{"formula": "Y2HfSiO7", "sg": "Cm", "xc": "LDA", "remark": "doubtful", "directional harmonic mean hole mass ⟨1/mh*⟩⁻¹ [m_e]": 1.633}